Co8MoNb2Ti (P-4m2) by rev-vdW-DF2 (remark: doubtful: it includes the strain energy of another functional's geometry) => formation energy -0.2 eV/atom
ordered Cd0.5Hg0.5Se (P3m1), -1% biaxial strain in the (0001) plane by PBEsol => volume 29 Å³/atom
SbO2Br (P4/mmm) by PBEsol (remark: doubtful: it includes the strain energy of another functional's geometry) => formation energy -0.8 eV/atom
Hf2ZrTiN4 (P2/m), -1% biaxial strain in the (001) plane by PBE => density of states within about 0.2 eV of the Fermi level 0.389 states/eV per atom, energy relative to the unstrained cell 3.435 meV/atom, mean in-plane stress, positive in tension -4.782 GPa